DFT results

optB88-vdW gives Cd3ZnS2Te2 (R3m) (-1% biaxial strain in the (0001) plane) a strain-induced change in total energy of 1.546 meV/atom and an average of the two in-plane principal stresses (tension taken as positive) of -0.851 GPa.

r²SCAN predicts that In5C3N (P6_3mc) (-1.5% isotropic strain within the (10-10) plane) has a strain-induced change in total energy of 4.558 meV/atom and an average of the two in-plane principal stresses (tension taken as positive) of -2.915 GPa.

N12 gives GaIn5As3Sb3 (Pmm2) (uniaxially strained by +2.4% along [100]) a strain-induced change in total energy of 3.506 meV/atom and a uniaxial stress (tension positive) of 1.488 GPa.

PET-MAD-S 1.6 (machine-learned potential) gives LiCa2AgCl6 (R3) (-1% biaxial strain in the (0001) plane) a strain-induced change in total energy of 0.629 meV/atom and an average of the two in-plane principal stresses (tension taken as positive) of -0.433 GPa.

PET-OMat-S (machine-learned potential) predicts that Co4Ni (Immm) (ε_biax = +2% in the (100) plane, all other strains zero) has a strain-induced change in total energy of 11.67 meV/atom and an average of the two in-plane principal stresses (tension taken as positive) of 8.362 GPa.

PET-MAD-S 1.6 (machine-learned potential) predicts that Hg2Zn2S3Te (R3m) (-1% isotropic strain within the (11-20) plane) has a strain-induced change in total energy of 1.301 meV/atom and an average of the two in-plane principal stresses (tension taken as positive) of -0.897 GPa.

PET-MAD-S 1.6 (machine-learned potential) predicts that blue gold (AuIn2) (-1.5% isotropic strain within the (110) plane) has a strain-induced change in total energy of 2.659 meV/atom and an average of the two in-plane principal stresses (tension taken as positive) of -1.199 GPa.

PET-OMAD-S (machine-learned potential) predicts that CsRb2ReO4 (I-4) (uniaxially strained by -2.4% along [110]) has a strain-induced change in total energy of 0.986 meV/atom and a uniaxial stress (tension positive) of -0.705 GPa.

Stillinger-Weber (force field) predicts that Cd6ZnS2Se5 (R3m) (ε_biax = -3.6% in the (0001) plane, all other strains zero) has a strain-induced change in total energy of 31.97 meV/atom and an average of the two in-plane principal stresses (tension taken as positive) of -5.737 GPa.

r²SCAN gives LiNbO3-type ZnTiO3 (R3c) (+0.75% shear strain between [0001] and [1-100]) a strain-induced change in total energy of 0.137 meV/atom and a shear stress of 0.553 GPa.

PET-OMAD-S (machine-learned potential) predicts that TiZrCN (R3m) (uniaxially strained by -1.6% along [1-100]) has a strain-induced change in total energy of 3.290 meV/atom and a uniaxial stress (tension positive) of -6.053 GPa.

PET-MAD-S 1.6+D3(BJ) (machine-learned potential) predicts that C4H10N2O4 (Pccn) (+2% isotropic strain within the (010) plane) has a strain-induced change in total energy of 0.502 meV/atom and an average of the two in-plane principal stresses (tension taken as positive) of 0.456 GPa.

r²SCAN predicts that BaSr3Zr4O12 (P-42m) (+1% isotropic strain within the (001) plane) has a strain-induced change in total energy of 2.555 meV/atom and an average of the two in-plane principal stresses (tension taken as positive) of 2.893 GPa.

r²SCAN gives barium chromate (BaCrO4) (I4_1/a) (uniaxially strained by -1% along [100]) a strain-induced change in total energy of 0.205 meV/atom and a uniaxial stress (tension positive) of -0.285 GPa.

AM05 gives MgHg3S4 (R3m) (ε_biax = +2.4% in the (0001) plane, all other strains zero) a strain-induced change in total energy of 10.92 meV/atom and an average of the two in-plane principal stresses (tension taken as positive) of 2.869 GPa.

SevenNet-l3i5 (machine-learned potential) gives distorted 1T-niobium ditelluride (uniaxially strained by +1.5% along [010]) a strain-induced change in total energy of 0.870 meV/atom and a uniaxial stress (tension positive) of 0.652 GPa.

r²SCAN gives BaSrRhH5 (Imm2) (-2.4% uniaxial strain along [100]) a strain-induced change in total energy of 1.616 meV/atom and a uniaxial stress (tension positive) of -1.304 GPa.

PET-OMat-S+D3(BJ) (machine-learned potential) gives C4H10N2S4 (P2_1/c) (+4.5% shear deformation between [010] and [001]) a strain-induced change in total energy of 1.609 meV/atom and a shear stress of 0.891 GPa.

PET-OMat-S (machine-learned potential) gives Ta5W2 (C2/m) (-1% isotropic strain within the (001) plane) a strain-induced change in total energy of 2.893 meV/atom and an average of the two in-plane principal stresses (tension taken as positive) of -2.667 GPa.

MACE-MPA-0 (machine-learned potential) predicts that TiRhCu2 (I4/mmm) (+3% [100] uniaxial strain, lateral dimensions fixed) has a strain-induced change in total energy of 8.973 meV/atom and a uniaxial stress (tension positive) of 6.989 GPa.

PET-OMAD-S (machine-learned potential) gives Ge6S3Se2Te (Cm) (+2.4% isotropic strain within the (001) plane) a strain-induced change in total energy of 7.059 meV/atom and an average of the two in-plane principal stresses (tension taken as positive) of 2.198 GPa.

GGA-PBEsol gives lead sulphide (PbS) (Amm2) (+1.5% isotropic strain within the (001) plane) a strain-induced change in total energy of 1.161 meV/atom and an average of the two in-plane principal stresses (tension taken as positive) of 0.471 GPa.

PET-OMat-S (machine-learned potential) gives Cd3Zn4SSe6 (Cm) (+1.5% uniaxial strain along [010]) a strain-induced change in total energy of 1.050 meV/atom and a uniaxial stress (tension positive) of 0.861 GPa.

MACE-MPA-0 (machine-learned potential) predicts that HfScRu (Pmmm) (-0.75% uniaxial strain along [010]) has a strain-induced change in total energy of 0.436 meV/atom and a uniaxial stress (tension positive) of -0.985 GPa.